Computed values

wurtzite ZnO:Hf with 2.08% cation-site substitution and 2.08% of cation sites vacant for charge compensation, zero external stress, single Zn₄₆HfO₄₈ SQS cell, concerted ferroelectric switching via layered hexagonal geometry; r2SCAN (remark: the same calculation in r2SCAN+rVV10 missed its lab check; real films switch at far lower fields); ideal coercive field from the steepest point of the switching energy profile, forward: 13.7 MV/cm; intrinsic coercive field from max. dE/dP along the path, backward switching: 13.8 MV/cm
the aqueous cleavage of the Si-N bond of Si(NH2)2(OH)-N(SiH3)2 (a cluster model of silicon nitride) by H2F3⁻, 3 further explicit waters, etchant at 1 mol/L, associative path; ωB97M-V/C-PCM//B3LYP-D4 (remark: this method missed its lab check); ΔGRC relative to isolated reactants (T = 25 °C): 12.5 kJ mol⁻¹; relative Gibbs energy of TS1 (Si-F bond forming and H transfer, 25 °C, separated reactants taken as zero): 45.9 kJ mol⁻¹; ΔG for forming the first intermediate, an adduct, from the separate reactants at 25 °C: -16.4 kJ mol⁻¹; Gibbs free energy of TS2 (2 H transfers) relative to the separated reactants at 25 °C: 15.5 kJ mol⁻¹; G(INT2, adduct) − G(separated reactants) at 25 °C: -13.3 kJ mol⁻¹; Gibbs energy ΔG at 25 °C of the third intermediate (an adduct) referenced to infinitely separated reactants: -70.8 kJ mol⁻¹
near-interface O interstitial in SiO₂/Si(110), bonded to 2 Si (charge 0) or 2 Si (charge -2), 1.7 Å into Si from interface 1; HSE06 (remark: one site in one model; one charge is only metastable; its rebonding leaves an atom further out short of a bond; the defect moves or rebonds away from this site; its depth differs with its charge; this method missed its lab check; includes rebonding); mass-weighted structural difference between the equilibrium geometries in charge states 0 and -2: 13.7 amu^½ Å
beta-silicon nitride, (Si_{N}–Si_{N}) defect complex, charge +1, spin 1/2, on the N site with 3 Si at a mean 1.73 Å and the N site with 3 Si at a mean 1.73 Å, about C3 symmetry, nucleus: N with 3 Si at 1.78 Å, 2.94 Å from the atom with the most spin; HSE06 (remark: this charge is never the stable one); integrated p spin density inside the atomic PAW sphere: 0.037 electrons
N₂H₄(ads) → NH₂NH(ads) + H(ads) on Rh(111) at a F precoverage of 11.9 nm⁻², lateral cell area: 1.01 nm²; rev-vdW-DF2 (remark: this method missed its lab check on clean surfaces' barriers; a lower path, on which other bonds change too, may exist; any barrier to entering the layer is left out); ETS relative to the gas-phase reactant: -0.85 eV
amorphous oxide with a metal composition of In:Ga:Zn = 10:1:1, In atom (bonded to 5 O at 2.13 to 2.30 Å), defect-free, melt-quenched sample 6; HSE06 on r2SCAN geometries (remark: such values missed their lab check, which had only other elements; a learned potential made the glass); ¹¹⁵In quadrupole coupling C_Q (eQV_zz/h): 201 MHz
transition state of the gas-phase protolysis Ru(CH2CHCH2)2(cod) + CH3OH → Ru(CH2CHCH2)(CH3O)(cod) + CH3CHCH2, singlet path; cod: 1,5-cyclooctadiene; ωB97X-D3(BJ); magnitude of the imaginary vibrational frequency: 1133 1/cm; Hirshfeld charge of the first reactant fragment: 0.08 e
third transition state in the aqueous cleavage of the Si-O bond of Si(OH)-O at a corner of the cube Si8O12, whose other corners bear H (a cluster model of SiO2) by acid hydrolysis with H3O⁺, 3 further explicit waters, etchant at 1 mol/L, associative path; at this point: Si-O breaks; ωB97M-V/SMD//B3LYP-D4; Wiberg bond index of the Si–O bond to the leaving group: 0.23; IAO charge on the central Si atom: 1.92 e; IAO charge on the leaving O: -0.85 e
bare tetragonal SrTiO3(001), TiO2-ended, ordered monolayer of the amine C8H19N (R-NH2 → RNH2*, R = octyl), 4.95 molecules/nm², 3 per cell; r2SCAN+rVV10 on rev-vdW-DF2 geometries (remark: not checked against measurements); energy change per molecule on reaction of the gas with the uncoated surface (negative if energy is released): -1.74 eV
gas-phase oxidative addition TaHCp2 + Si2H6 → TaH(SiH3)2Cp2; PBE0-D3(BJ)//ωB97X-D3(BJ) (remark: the same calculation in ωB97M-V missed its lab check on activation energies; spin-contaminated; strong spin-orbit coupling is left out); ΔH‡(298 K) relative to separated reactants on the singlet surface: 22.7 kJ mol⁻¹
(0001)-oriented α-Al₂O₃ with its surface hydroxylated to 15.3 bridging OH per nm², O atom (bonded to C and Nb; accepting 2 H bonds from O; one of 5 alike) of intact adsorbed Nb(OEt)5, areal coverage of 0.73 per square nanometer; r2SCAN on r2SCAN+rVV10 geometries; initial-state Bader charge of O (no core hole): -1.20 e; Bader charge of O with the core hole (hole charge included): -0.73 e; Bader electrons gained by the adsorbate upon core-hole creation (overestimates the charge transfer): 0.13; initial-state ΔBE(O 1s) range across like atoms (max − min): 0.34 eV
amorphous In-Ga-Zn oxide (In:Ga:Zn = 1:1:4), Zn atom (bonded to 4 O; 3.18 Å from the defect) at an O vacancy holding one H (charge -1; as H on metal; the missing O was bonded to 1 Ga and 2 Zn; nearest metals Zn at 1.4 Å, Ga at 1.8 Å, Zn at 2.0 Å, Zn at 3.4 Å and In at 3.6 Å); r2SCAN (remark: such values missed their lab check; a learned potential made the glass; it may ionize in a larger cell; metals trap two of the electrons, and in HSE06 such forms are almost never as stable as charge +1); ⁶⁷Zn quadrupolar coupling constant C_Q: -12.6 MHz; electric field gradient asymmetry parameter: 0.75
thermal ALD of Co on Co(0001) using Co₂(CO)₈ and (CH₃)₂NNH₂, doses: 10 Pa for 2 s then 100 Pa for 10 s, with 5 s purges; a mean-field microkinetic model on RPBE//rev-vdW-DF2 (worse than guessing on published processes) (remark: this model missed its lab check; the model has no sink for the precursor's carbon, so any that stays limits growth; saturation is unsure, as dense layers rebuild the surface; unlimited, CVD-like growth from an endless supply of gas); net Co deposition per ALD cycle at 400 °C: 140000 atoms/nm²
a single Pt adatom at a close-packed step of Au(100); transition-state theory on r2SCAN+rVV10 (remark: this method missed its lab check on barriers; the search for paths was incomplete; the adatom is metastable, as it's lower once it enters or rearranges the surface; a saddle lies slightly off the traced path); rate constant k(25 °C) per path for hops along the step's lower edge: 10 s⁻¹; rate constant k(100 °C) per path for hops along the step's lower edge: 2100 s⁻¹; rate constant k(250 °C) per path for hops along the step's lower edge: 900000 s⁻¹; rate constant k(400 °C) per path for hops along the step's lower edge: 2.6e+07 s⁻¹
α-cristobalite SiO₂(101) slab terminated by 4.9 single Si–OH groups per nm² of surface, etch step (*O)SiF3 + HCOOH(g) → *OH + SiF3(OCHO)(g) (HCOOH breaking the last Si-O back bond; once the site has reacted with 2 HF), 1.63 nm² slab model; HSE06-D3(BJ)//r2SCAN+rVV10 with a ωB97M-V cluster correction (remark: r2SCAN+rVV10 missed its lab check on barriers; a higher saddle may lie on the way; the saddle covers only a later part of the step; the saddle may be that of another motion); barrier height ΔE‡ above the adsorbed pre-reaction complex: 1.06 eV; transition state energy ETS referenced to the free reactants: 0.35 eV; effective activation energy Ea,eff (largest rise from any state to any subsequent state, desorption included): 1.30 eV
fluorinated (001) surface of monoclinic HfO₂ with a bridging F coverage of 7.6 nm⁻², N atom (bonded to 3 F, and to Hf of the surface) of intact adsorbed NF3, areal coverage of 0.95 per square nanometer; PBEsol ΔSCF on r2SCAN+rVV10 geometries (remark: not checked against measurements; one of several forms of this termination; the surface is metastable, as it has a lower form; at best metastable, as a reacted form is lower; less sure, as electrons probably drifted into a level that the hole pulls down); XPS chemical shift of N 1s vs. N bonded to 3 F in NF₃(g): -0.67 eV